Crystal	System	Theory	Remark	Result
reaction of H3O⁺(aq) with the InN model cluster In(OH)F(H2O)-NHIn(OH)2(H2O) that hydrolyzes the In–N bond	3 extra explicit H2O, [etchant] = 1 M, hydrolysis pathway	ωB97M-V/SMD//B3LYP-D4	this method missed its lab check; includes the metal's uptake of water; the metal may hold too few waters; forms with a further bridge, which can be much lower, were left out	electronic energy of the reactant complex relative to the separated reactants -160.0 kJ/mol; electronic energy of the transition state relative to the separated reactants (In-N breaks and 2 H transfers) -80.5 kJ/mol; electronic energy of the product complex relative to the separated reactants -146.5 kJ/mol
zincblende AlN with 37.5% Sc cation substitution	fully relaxed, single Al30Sc18N48 SQS	PBEsol	not checked against measurements	energy relative to the wurtzite phase 104.7 meV per formula unit